{"formula": "C54 TiSi2(001) with 3.8 Cl atoms per nm², deposited at random and annealed", "case": "mean of 2 samples, 157 Å² surface cell, with a the shortest axis and c the longest", "xc": "DFT-r2SCAN", "remark": "the bare face reconstructs in this cell; the samples are probably one ordered structure", "mean Ti-Cl bond length between added atoms and substrate [Å]": 2.24}